Simulation summary

Within r2SCAN meta-GGA, Hf2FePdP2 (space group P-4m2) is found to have a formation energy of -0.8 eV per atom.